| Compound | Method | Remark | ε$_{s}$ |
|---|---|---|---|
| non-crystalline In$_{2}$O$_{3}$-GeO$_{2}$-Ga$_{2}$O$_{3}$ (41.3 mol% GeO$_{2}$ and 9.5 mol% Ga$_{2}$O$_{3}$, balance In$_{2}$O$_{3}$) | r²SCAN | a learned potential made the glass | 13.2 |